Compound & Space group & Case & Method & Result \\
\hline
InAl3P2As2 & R3m & +2% biaxial strain in the (0001) plane, other dimensions held & PBEsol+D3(BJ) & E(ε) − E(0) 10.11 meV per atom; average in-plane normal stress (+ tensile, − compressive) 3.516 GPa \\
PdF4 & Fdd2 & +0.8% biaxial strain in the (001) plane & r2SCAN+D3(BJ)-ATM & E(ε) − E(0) 0.504 meV per atom; average in-plane normal stress (+ tensile, − compressive) 0.822 GPa \\
MgZnSi$_{2}$Sb$_{3}$P & P1, No. 1 & +1.6% uniaxial deformation along [001] & DFT-PBEsol & E(ε) − E(0) 1.584 meV per atom; uniaxial tensile stress (negative in compression) 1.229 GPa \\
MgCd$_{3}$S$_{2}$Se$_{2}$ & R3m, No. 160 & -1% (0001) biaxial strain & DFT-r2SCAN & E(ε) − E(0) 1.796 meV per atom; average in-plane normal stress (+ tensile, − compressive) -1.393 GPa \\
NiGaO$_{3}$ & P6$_{3}$/mmc, No. 194 & +0.5% (11$\bar{2}$0) biaxial strain & SevenNet-0 (machine-learned potential) & E(ε) − E(0) 0.178 meV per atom; average in-plane normal stress (+ tensile, − compressive) 0.558 GPa \\
YSc$_{2}$InN$_{4}$ & Cmmm, No. 65 & +0.5% (001) biaxial strain & WC & E(ε) − E(0) 0.617 meV per atom; average in-plane normal stress (+ tensile, − compressive) 1.993 GPa \\
Pb4SnS3Se2 & Imm2 & -3% biaxial strain in the (100) plane, other dimensions held & rev-vdW-DF2 & E(ε) − E(0) 20.38 meV per atom; average in-plane normal stress (+ tensile, − compressive) -4.116 GPa \\
Cd$_{2}$Hg$_{2}$SeS$_{2}$Te & Pm, No. 6 & +2% uniaxial deformation along [010] & Hartree-Fock & E(ε) − E(0) 2.223 meV per atom; uniaxial tensile stress (negative in compression) 1.129 GPa \\
Ca$_{3}$ZnO$_{4}$ & Cmmm, No. 65 & -1.6% uniaxial deformation along [001] & MACE-MPA-0 (machine-learned potential) & E(ε) − E(0) 1.458 meV per atom; uniaxial tensile stress (negative in compression) -2.311 GPa \\
LaIr$_{2}$B$_{2}$N & I4/mmm, No. 139 & +1.6% uniaxial deformation along [001] & SevenNet-0 (machine-learned potential) & E(ε) − E(0) 1.961 meV per atom; uniaxial tensile stress (negative in compression) 3.010 GPa \\
beta-cristobalite SiO$_{2}$ & I$\bar{4}$2d, No. 122 & +3.6% shear, axes [110] and [001] & MS-B86bl & E(ε) − E(0) 1.690 meV per atom; shear component of the stress tensor 1.064 GPa \\
Na$_{2}$LaScSeS$_{3}$ & Pm, No. 6 & +2% (010) biaxial strain, out-of-plane dimension fixed & r2SCAN+rVV10 & E(ε) − E(0) 6.255 meV per atom; average in-plane normal stress (+ tensile, − compressive) 2.057 GPa \\
LiNbO$_{2}$ & P6$_{3}$/mmc, No. 194 & +2.4% (11$\bar{2}$0) biaxial strain & PET-OMat-S (machine-learned potential) & E(ε) − E(0) 9.623 meV per atom; average in-plane normal stress (+ tensile, − compressive) 6.460 GPa \\
Sb$_{4}$Se$_{3}$ & R$\bar{3}$m, No. 166 & +1% uniaxial deformation along [1$\bar{1}$00] & rev-vdW-DF2 & E(ε) − E(0) 0.499 meV per atom; uniaxial tensile stress (negative in compression) 0.539 GPa \\
Mg$_{2}$HfTiO$_{6}$ & R3, No. 146 & -1.5% uniaxial deformation along [0001] & DFT-r2SCAN & E(ε) − E(0) 1.845 meV per atom; uniaxial tensile stress (negative in compression) -3.648 GPa \\
kesterite Cu$_{2}$ZnGeTe$_{4}$ & - & +2% [100] uniaxial strain, lateral dimensions fixed & r2SCAN+D3(BJ)-ATM & E(ε) − E(0) 2.617 meV per atom; uniaxial tensile stress (negative in compression) 1.546 GPa \\
rock-salt AlN & - & -0.5% (111) biaxial strain & DFT-r2SCAN & E(ε) − E(0) 1.094 meV per atom; average in-plane normal stress (+ tensile, − compressive) -3.959 GPa \\
B3 BeS & - & -1.5% (111) biaxial strain, out-of-plane dimension fixed & optPBE-vdW & E(ε) − E(0) 5.202 meV per atom; average in-plane normal stress (+ tensile, − compressive) -3.828 GPa \\
Al$_{2}$BP$_{2}$As & P3m1, No. 156 & -0.5% (10$\bar{1}$0) biaxial strain & DFT-PBEsol & E(ε) − E(0) 0.616 meV per atom; average in-plane normal stress (+ tensile, − compressive) -1.058 GPa \\
MgZnS$_{2}$ & Pna2$_{1}$, No. 33 & +1% (001) biaxial strain & DFT-PBEsol & E(ε) − E(0) 1.483 meV per atom; average in-plane normal stress (+ tensile, − compressive) 1.129 GPa \\
wurtzite InAs & P63mc & +1.6% uniaxial strain along [0001] & LAK & E(ε) − E(0) 2.391 meV per atom; uniaxial tensile stress (negative in compression) 1.619 GPa \\
LaGaSe2 & P21 & +2% biaxial strain in the (001) plane & DFT-r2SCAN & E(ε) − E(0) 7.371 meV per atom; average in-plane normal stress (+ tensile, − compressive) 2.266 GPa \\
CdSnGeZnO4 & Pm & +4.5% shear strain between [010] and [001] & DFT-r2SCAN & E(ε) − E(0) 1.873 meV per atom; shear component of the stress tensor 0.911 GPa \\
CaSnTe2 & P4/mmm & -3% biaxial strain in the (001) plane & revTPSS & E(ε) − E(0) 23.43 meV per atom; average in-plane normal stress (+ tensile, − compressive) -4.192 GPa \\